{"formula": "triclinic Ag3(CO3)2", "sg": "P-1, No. 2", "xc": "r²SCAN+rVV10 shifted to the HSE06 gap", "theoretical absorption onset relative to the band gap [eV]": 0.09, "direct absorption onset at α = 10 μm⁻¹ [eV]": 1.12, "coefficient of direct absorption for 589 nm light [per μm]": 26, "photovoltaic efficiency limit of a 0.5 μm film from direct optical transitions [%]": 29.6}
{"formula": "tetragonal HfSiO4", "sg": "I41/amd, No. 141", "case": "Hf-site Al, in the growth that favours it most", "xc": "r²SCAN with HSE06 band edges", "E_f(q = +1, EF = E_VBM) [eV]": 3.15, "E_f(q = 0, EF = E_VBM) [eV]": 3.53, "E_f(q = -1, EF = E_VBM) [eV]": 4.91}
{"formula": "P21/c Bi2O3(010) on C2/c GdNbO4(010)", "xc": "r²SCAN+rVV10 with HSE06 band edges", "remark": "4f levels left out; this method missed its lab check", "ΔEc (Bi2O3 relative to GdNbO4) [eV]": -0.62}
{"formula": "monoclinic NiGeS3", "sg": "C2/m, No. 12", "case": "p-type carriers", "xc": "HSE06 + SOC", "Seebeck coefficient S at T = 900 K and doping concentration 1e+18 cm⁻³ [μV/K]": 731, "Seebeck coefficient S at T = 900 K and doping concentration 1e+19 cm⁻³ [μV/K]": 532, "Seebeck coefficient S at T = 900 K and doping concentration 1e+20 cm⁻³ [μV/K]": 336}